When the encounter complex in the gas-phase silyl-transfer reaction between Ta(CH₃)₃Cl₂ and Si₂H₆ yielding Ta(SiH₃)(CH₃)₂Cl₂ and SiH₃CH₃ (singlet) is calculated with PW6B95-D3(BJ)//ωB97X-D3(BJ) (remark: not checked against measurements), the ΔH_298 with respect to the isolated reactants is -13.4 kJ mol⁻¹.